Simulation summary

At the HSE06 hybrid DFT level, a Ge_Al center in ordered AlSb0.5As0.5 [P-4m2] (ordered alloy) shows a nearest-neighbour Ge–As distance, charge state +1 of 2.50 Å, a Ge off-site displacement, q = +1 of 0.03 Å, a nearest-neighbour Ge–As distance, charge state 0 of 2.59 Å and a Ge off-site displacement, q = 0 of 0.05 Å.